Simulation summary

When PtSnTe4 (space group No. 164) is calculated with DFT-PBE (remark: doubtful: it includes the strain energy of another functional's geometry), the E_f is -0.24 eV/atom.